Calculated properties

Q: What does DFT (LDA) give for Te substituting for Zn in Cu2ZnSiS4 (Pmn21) (1 in 4) (remark: doubtful: it includes the strain energy of another functional's geometry)?
A: The substitution energy E_sub is 3.4 eV.

Task: estimate the DFT (r2SCAN) result for Y4In3GaAl8 (I4/mmm).
Answer: ΔE_f -0.4 eV/atom

Task: estimate the SOGGA result for the (100) surface of Ni3Al2 (Fdd2) (8.4 Å film) (remark: doubtful: it includes the strain energy of another functional's geometry).
Answer: γ_surf 2.3 J/m²

Task: estimate the DFT (LDA) result for IrN2(010) (P21/c) (4.9 Å film) (remark: doubtful).
Answer: workfunction 6.0 eV

Q: What does BEEF-vdW give for Sc replacing vanadium in wakefieldite (YVO4) (1 in 6)?
A: The calculated widest gap in the density of states around E_F is 2.727 eV and the calculated energy gap between occupied and unoccupied states is 0.000 eV.
In experiments on undoped YVO4 (I41/amd), the band gap is 3.8 eV.

Q: What does r2SCAN+SOC give for Bi replacing Te in CaScCuS2Te (Cmcm) (1 in 6)?
A: The calculated energy gap between occupied and unoccupied states is 0.000 eV.

Q: What does PBEsol+SOC give for a neutral Cl vacancy defect (6-fold site) in Rb2NaIrCl6 (I4/m) (30-atom cell)?
A: The total spin moment m_s of the cell is 0.941 Bohr magnetons, the largest atomic spin magnetic moment is 0.506 Bohr magnetons and the magnitude of the largest atomic orbital magnetic moment is 0.079 Bohr magnetons.

Q: What does HSEsol+SOC give for Ta4Ga2N(100) (Pbam) (10.8 Å film)?
A: The calculated energy gap is 0.0 eV.

Task: estimate the PBE0@PBE result for B3 AlAs.
Answer: calculated min. direct gap 3.459 eV
In experiments on AlAs (F-43m), the smallest direct gap is 3.01 eV (300 K).

Task: estimate the DFT (r2SCAN) result for Ti replacing Ta in Ta2VRh (P42/mmc) (1 in 16).
Answer: unit-cell parameter a 5.058 Å, lattice parameter c 4.950 Å, average distance from the impurity site to the 14 nearest atoms 2.909 Å and change in average atomic volume -0.474 %

Task: estimate the DFT-PBEsol result for AgAl4(101) (I4/mmm) (5.7 Å film) (remark: doubtful).
Answer: density of states within about 0.2 eV of the Fermi energy 0.313 states/eV per atom

Task: estimate the rVV10 result for neutral Cu at an interstitial site in MgPt3O8 (R-3m) (48-atom cell) (remark: doubtful: the moment doesn't fit the electron count, so bands are partly filled on this k-mesh).
Answer: calculated widest gap in the density of states around E_F 0.879 eV and calculated energy gap between occupied and unoccupied states 0.000 eV

Task: estimate the hybrid DFT (HSE06) result for a slab cut parallel to the (100) plane of FePd2Cu (about 8 Å thick ({110} on the underlying tetragonal axes), with Ag for the outermost Cu) (remark: doubtful: the cells may be in different spin or electronic states, so their differences needn't come from the stated change).
Answer: density of states within about 0.2 eV of the Fermi energy 0.192 states/eV per atom, electron spin polarization in an energy window around E_F 10.24 % and largest atomic spin magnetic moment 3.650 Bohr magnetons

Task: estimate the DFT-PBEsol result for NiAs-type NbS(10-10) (11.3 Å film).
Answer: γ_surf 1.1 J/m²

Task: estimate the SCAN+rVV10 result for CoNiCuAl (F-43m).
Answer: density of states within about 0.2 eV of the Fermi energy 0.624 states/eV per atom and ⟨v_F⟩ 3.147 10⁵ m/s

Task: estimate the DFT-PBEsol result for Ga substituting for Cu in chalcopyrite CuBSe2 (I-42d) (1 in 8) (remark: doubtful).
Answer: total spin moment m_s of the cell 0.222 Bohr magnetons and largest atomic spin magnetic moment 0.050 Bohr magnetons

Task: estimate the DFT (r2SCAN) result for As substituting for Ge (site 2 of 7) in SnGe6 (Imm2) (1 in 24).
Answer: unit-cell parameter a 4.133 Å, unit-cell parameter b 28.88 Å, lattice parameter c 5.805 Å, average distance from the impurity site to the 4 nearest atoms 2.519 Å and change in average atomic volume 1.107 %

Task: estimate the DFT (r2SCAN) result for Bi substituting for Cd in CdAs2 (I4122) (1 in 8).
Answer: substitution energy E_sub 1.6 eV

Q: What does DFT-PBEsol give for a neutral I vacancy in Cu4I3Cl (P-43m) (32-atom cell, from the pure elements)?
A: The formation energy E_f is 2.2 eV.

Q: What does DFT-PBEsol give for WCuAl(0001) (P3112) (4.2 Å film)?
A: The density of states within about 0.2 eV of the Fermi energy is 0.995 states/eV per atom.

Task: estimate the DFT (r2SCAN) result for Zr6TiBi2 (P-62m).
Answer: ΔE_f -0.3 eV/atom

Task: estimate the DFT-PBEsol result for GaBi3 (Pm-3m).
Answer: density of states within about 0.4 eV of the Fermi energy 0.523 states/eV per atom

Q: What does DFT-PBEsol give for MgCoNi2N (P4/mmm)?
A: The elastic modulus C13 is 117.9 GPa, the elastic modulus C33 is 379.2 GPa, the elastic modulus C44 is 81.61 GPa, the largest atomic spin magnetic moment is 1.031 Bohr magnetons, the ν_VRH is 0.303 and the polycrystalline longitudinal elastic wave velocity v_l is 6.815 km s⁻¹.

Task: estimate the DFT (r2SCAN) result for Ag replacing Cu in RuIrCuAl (P4mm) (1 in 8).
Answer: substitution energy E_sub 1.2 eV